Simulation summary

Formula  Case  Method  Remark  Minimum interatomic distance to Rb [angstrom]
extra rubidium atom in fluorosilicate glass (SiOF) with F content of 7%  charge state +1, averaged over the lowest-energy site in each cell  r2SCAN  this method missed its lab check; the glass is a bond-switching model  2.90